Simulation summary

| crystal | case | theory | remark | result |
|---|---|---|---|---|
| SiF(CH3)2* → Si(CH3)2* + F* on W(110) | - | harmonic transition-state theory on rev-vdW-DF2 | this method missed its lab check on barriers | log10 of the forward rate constant in s⁻¹ at 200 °C 8.5; log10 of the forward rate constant in s⁻¹ at 300 °C 9.3; log10 of the forward rate constant in s⁻¹ at 400 °C 9.8; log10 of the reverse rate constant in s⁻¹ at 300 °C, per site at unit coverages 9.3 |
| MoBr2* → MoBr* + Br* on Mo(111) | - | harmonic transition-state theory on optB88-vdW//rev-vdW-DF2 | the same calculation in rev-vdW-DF2 missed its lab check on barriers; the saddle is mainly another motion than the bond's breaking | log10 of the forward rate constant in s⁻¹ at 200 °C 10.2; log10 of the forward rate constant in s⁻¹ at 300 °C 10.6; log10 of the forward rate constant in s⁻¹ at 400 °C 10.9; log10 of the reverse rate constant in s⁻¹ at 300 °C, per site at unit coverages 8.9 |
| reaction Ir(Cp)* → Ir* + (Cp)* on Ir(111) precovered with 5.8 O per nm² | periodic surface cell of 1.03 square nanometres | harmonic transition-state theory on rev-vdW-DF2 | this method missed its lab check on clean surfaces' barriers; DFT didn't follow the whole path | log10 of the forward rate constant in s⁻¹ at 200 °C -13.3; log10 of the forward rate constant in s⁻¹ at 300 °C -9.2; log10 of the forward rate constant in s⁻¹ at 400 °C -6.3; log10 of the reverse rate constant in s⁻¹ at 300 °C, per site at unit coverages -4.1 |
| reaction AlH3(N(CH3)3)* → AlH3* + N(CH3)3* on Al/Ni-terminated NiAl(110) precovered with 8.5 CO per nm² | periodic surface cell of 0.94 square nanometres | harmonic transition-state theory on r2SCAN+rVV10//rev-vdW-DF2 | the same calculation in rev-vdW-DF2 missed its lab check on clean surfaces' barriers; only an estimate, as no saddle converged; may be too fast, as any rise to the separated fragments isn't counted | log10 of the forward rate constant in s⁻¹ at 200 °C -0.2; log10 of the forward rate constant in s⁻¹ at 300 °C 2.4; log10 of the forward rate constant in s⁻¹ at 400 °C 4.2; common logarithm of the reaction probability per surface collision from the gas phase at 300 °C, layer blocking not included -7.9 |
| the reaction Rh(CH2CCH2)(CO)2* → Rh(CO)2* + CH2CCH2* on Si-terminated MnP-type RhSi(011) (axes b < a < c) | - | harmonic transition-state theory on RPBE//rev-vdW-DF2 | - | log10 of the forward rate constant in s⁻¹ at 200 °C 5.2; log10 of the forward rate constant in s⁻¹ at 300 °C 6.7; log10 of the forward rate constant in s⁻¹ at 400 °C 7.7; log10 of the reverse rate constant in s⁻¹ at 300 °C, per site at unit coverages 5.3 |
| elementary step *PH → *H + *P on the Si-terminated (110) surface of Mo3Si | - | harmonic transition-state theory on r2SCAN+rVV10//rev-vdW-DF2 | the same calculation in rev-vdW-DF2 missed its lab check on barriers | log10 of the forward rate constant in s⁻¹ at 200 °C 11.3; log10 of the forward rate constant in s⁻¹ at 300 °C 11.7; log10 of the forward rate constant in s⁻¹ at 400 °C 11.9; log10 of the reverse rate constant in s⁻¹ at 300 °C, per site at unit coverages 10.3 |
| loss of one H atom from adsorbed SiH3Cl to the Ni/Si-terminated NiSi(111) surface, leaving SiH2Cl* and H* | - | harmonic transition-state theory on r2SCAN+rVV10//rev-vdW-DF2 | the same calculation in rev-vdW-DF2 missed its lab check on barriers; the saddle is mainly another motion than the bond's breaking | log10 of the forward rate constant in s⁻¹ at 200 °C 10.2; log10 of the forward rate constant in s⁻¹ at 300 °C 10.4; log10 of the forward rate constant in s⁻¹ at 400 °C 10.6; log10 of the reverse rate constant in s⁻¹ at 300 °C, per site at unit coverages -1.4; log10 of the reactive sticking coefficient at 300 °C -1.6 |
| reaction Ru(acac)3* → Ru(CH3C(O)CC(CH3)O)(acac)2* + H* on Al-terminated RuAl(100) | acac: acetylacetonate | harmonic transition-state theory on r2SCAN+rVV10//rev-vdW-DF2 | the same calculation in rev-vdW-DF2 missed its lab check on barriers; a much lower path may exist | log10 of the forward rate constant in s⁻¹ at 200 °C -11.2; log10 of the forward rate constant in s⁻¹ at 300 °C -7.4; log10 of the forward rate constant in s⁻¹ at 400 °C -4.6; log10 of the reactive sticking coefficient at 300 °C -0.1 |
| formation of cyclo[CCCH(O)CHCHCH]* and H* from cyclo[CCH(O)CHCHCHCH]* on the Rh(211) facet | - | harmonic transition-state theory on optB88-vdW//rev-vdW-DF2 | the same calculation in rev-vdW-DF2 missed its lab check on barriers | log10 of the forward rate constant in s⁻¹ at 200 °C 7.0; log10 of the forward rate constant in s⁻¹ at 300 °C 8.1; log10 of the forward rate constant in s⁻¹ at 400 °C 8.9; log10 of the reverse rate constant in s⁻¹ at 300 °C, per site at unit coverages 6.4 |
| surface reaction AlBrI2* → AlI2* + Br* on the Al-terminated γ-TiAl(110) surface | - | harmonic transition-state theory on rev-vdW-DF2 | this method missed its lab check on barriers | log10 of the forward rate constant in s⁻¹ at 200 °C 11.7; log10 of the forward rate constant in s⁻¹ at 300 °C 11.9; log10 of the forward rate constant in s⁻¹ at 400 °C 12.0; log10 of the reverse rate constant in s⁻¹ at 300 °C, per site at unit coverages 11.8; log10 of the reactive sticking coefficient at 300 °C 0.0 |
| reaction H2* → 2 H* on Al/Sc-terminated Al3Sc(111) precovered with 10.3 H per nm² | periodic surface cell of 1.16 square nanometres | harmonic transition-state theory on RPBE//rev-vdW-DF2 | - | log10 of the forward rate constant in s⁻¹ at 200 °C 4.7; log10 of the forward rate constant in s⁻¹ at 300 °C 6.0; log10 of the forward rate constant in s⁻¹ at 400 °C 7.0; log10 of the reverse rate constant in s⁻¹ at 300 °C, per site at unit coverages 6.6; common logarithm of the reaction probability per surface collision from the gas phase at 300 °C, layer blocking not included -9.6 |
| hfac ligand decomposition on Cu(111) (hfac* → CF2C(O)CHC(CF3)O* + F*) | hfac: hexafluoroacetylacetonate | harmonic transition-state theory on r2SCAN+rVV10//rev-vdW-DF2 | the same calculation in rev-vdW-DF2 missed its lab check on barriers | log10 of the forward rate constant in s⁻¹ at 200 °C 4.0; log10 of the forward rate constant in s⁻¹ at 300 °C 5.5; log10 of the forward rate constant in s⁻¹ at 400 °C 6.5; log10 of the reverse rate constant in s⁻¹ at 300 °C, per site at unit coverages 4.0 |